Computed values

With PET-OMat-S (machine-learned potential), we obtain for Nb8Cu (space group I4/mmm) a lowest zone-centre optic mode frequency (negative when imaginary) of 108.0 1/cm.
Calculations on Sn2Ge4SiC (space group Fmm2) with DFT (r2SCAN) yield a lowest zone-centre optic mode frequency (negative when imaginary) of 82.96 1/cm.
With hybrid DFT (HSE06), we obtain for SrCaSn2N4 (space group P4mm) a lowest zone-centre optic mode frequency (negative when imaginary) of 48.96 1/cm.
Calculations on Ga2Al2AsSb3 (space group P3m1) (-2% (11-20) biaxial strain) with PET-MAD-S 1.6 (machine-learned potential) yield a lowest zone-centre optic mode frequency (negative when imaginary) of 39.89 1/cm.